Calculated properties

At the r²SCAN+rVV10 level, an Os adatom on W(100) (remark: the slab's magnetism may be an artefact) shows a distance to the nearest W atom (at its lowest site) of 2.51 Å, a height above the clean surface's outermost atom (at its lowest site) of 1.25 Å, a Bader charge (at its lowest site) of -1.07 e and a magnitude of its Hirshfeld spin moment (at its lowest site) of 0.09 μB.